First-principles data

[PBEsol ΔSCF on r²SCAN+rVV10 geometries] dried a-SiO2 slab with a free OH coverage of 1.4 nm⁻² and strained Si exposed at the surface, C atom (in C2H4; bonded to 2 H and C, and to Si of the surface) of reacted C2H4 (inserted into a surface Si-O bond), adsorption density 0.69 nm⁻² (remark: its lab check passed, but had no case like this; one small patch, and a learned potential made the glass; the surface is metastable, as it has a lower form; other products may be lower): C 1s binding energy (referenced to the vacuum level of the adsorbate-free surface, calibrated to one measured line) = 290.47 eV